Computed values

formula  space group  case  theory  traction at a rigid opening displacement of 1.05 Å [GPa]  traction at a rigid opening displacement of 1.4 Å [GPa]  traction at a rigid opening displacement of 1.9 Å [GPa]  traction at a rigid opening displacement of 2.6 Å [GPa]  traction at a rigid opening displacement of 3.6 Å [GPa]
WSi2  I4/mmm  cleavage on the (103) plane, C11b structure, cut between atomic planes 2.00 Å apart, with W and Si outermost on both sides  r2SCAN  30.1  15.3  5.49  1.96  0.59